DFT results

intermetallic Pt₂Cu₂Au (space group Cmmm, No. 65)
functional: r2SCAN
states at Fermi level with spin-orbit coupling: 0.65 per eV per atom

TaNi2Pt5 (space group Pbam)
functional: r2SCAN
states at Fermi level with spin-orbit coupling: 0.72 per eV per atom
cohesive energy with spin-orbit coupling: 5.68 eV/atom

KGaPo2 (space group I4/mcm)
functional: r2SCAN+rVV10
states at Fermi level with spin-orbit coupling: 0.013 per eV per atom

intermetallic MgPd₂Pt₅ (space group I4/mmm, No. 139)
functional: r2SCAN
states at Fermi level with spin-orbit coupling: 0.91 per eV per atom

Sr₂Sc₂Bi₂S (strontium scandium bismuth sulfide) (space group I4/mmm, No. 139)
functional: r2SCAN+rVV10
states at Fermi level with spin-orbit coupling: 0.70 per eV per atom

intermetallic Ta₃Rh₇ (space group C2/m, No. 12)
functional: r2SCAN
states at Fermi level with spin-orbit coupling: 0.66 per eV per atom
cohesive energy with spin-orbit coupling: 6.56 eV/atom

NdAu3Al7 (space group R-3c)
functional: r2SCAN
states at Fermi level with spin-orbit coupling: 0.18 per eV per atom

Hf₂Rh₆C (hafnium rhodium carbide) (space group Fm3̄m, No. 225)
functional: r2SCAN
states at Fermi level with spin-orbit coupling: 0.69 per eV per atom
cohesive energy with spin-orbit coupling: 6.45 eV/atom